Computed values

- Ru, uniaxial strain ε = +1% along [1-100]: LDA (VWN)+SOC average DOS within approximately ±0.2 eV of the Fermi level 0.810 states/eV per atom, mean Fermi speed 6.437 10⁵ m/s
- Al3Pt (space group Cmcm, #63): r²SCAN average DOS within approximately ±0.2 eV of the Fermi level 0.254 states/eV per atom
- CMgSbSc2 (space group P4/mmm, #123): r²SCAN average DOS within approximately ±0.2 eV of the Fermi level 0.371 states/eV per atom, directionally averaged bare plasma frequency 3.436 eV, bare in-plane plasma frequency ωp,ab 3.259 eV, ħω_p,c 3.764 eV, orientationally averaged ρλ figure of merit 20.08 10⁻¹⁶ Ω m², bulk resistivity × MFP, basal plane 21.19 10⁻¹⁶ Ω m²
- Ag5Sn (space group C2, #5), -3% biaxial strain in (100), no Poisson relaxation: r2SCAN+SOC average DOS within approximately ±0.2 eV of the Fermi level 0.262 states/eV per atom
- AlCuNiZr (space group F-43m, #216), +1.5% (001) biaxial strain: LDA average DOS within approximately ±0.2 eV of the Fermi level 0.461 states/eV per atom, mean Fermi speed 3.705 10⁵ m/s
- N4NbRuTi2 (space group P3m1, #156), at the lattice parameters of NbMo2RuN4: HSE12s average DOS within approximately ±0.2 eV of the Fermi level 0.310 states/eV per atom
- Sr3CuAg2As3 (space group R32), at 6 GPa: LDA average DOS within approximately ±0.2 eV of the Fermi level 0.201 states/eV per atom
- Gd2BiO2 (space group I4/mmm), +0.5% uniaxial strain along [001]: PBEsol+SOC average DOS within approximately ±0.2 eV of the Fermi level 0.153 states/eV per atom, maximum atom-resolved spin moment 6.724 μB, maximum absolute local orbital moment 0.033 μB
- Ti3W (space group Amm2, #38): HSE06 average DOS within approximately ±0.2 eV of the Fermi level 1.012 states/eV per atom, mean Fermi speed 3.281 10⁵ m/s
- ordered Zr0.5Ti0.5PdCuIn (space group P-4m2, #115): SG4 average DOS within approximately ±0.2 eV of the Fermi level 0.463 states/eV per atom
- PbTe2 (space group I4/mcm), +4.5% shear strain between [110] and [001]: GGA-PBEsol average DOS within approximately ±0.2 eV of the Fermi level 0.172 states/eV per atom, strain energy Es 4.777 meV per atom, tangential stress 1.052 GPa
- AsAuMg (space group P63mc, #186): GGA-PBEsol average DOS within approximately ±0.2 eV of the Fermi level 0.199 states/eV per atom, elastic stiffness coefficient c11 107.6 GPa, elastic stiffness coefficient c12 112.4 GPa, elastic stiffness coefficient c13 54.64 GPa, elastic stiffness coefficient c33 111.0 GPa, elastic stiffness coefficient c44 24.35 GPa
- GaSiSrZn2 (space group I4mm, #107): MS0 average DOS within approximately ±0.2 eV of the Fermi level 0.236 states/eV per atom
- YPt3B (space group P4mm): HSE06 average DOS within approximately ±0.2 eV of the Fermi level 0.130 states/eV per atom
- MAX-phase CGaTa2, uniaxial strain ε = +1.2% along [1-100]: WC average DOS within approximately ±0.2 eV of the Fermi level 0.391 states/eV per atom
- AlGa2 (space group P4/mmm, #123): rev-vdW-DF2 (remark: doubtful) average DOS within approximately ±0.2 eV of the Fermi level 0.412 states/eV per atom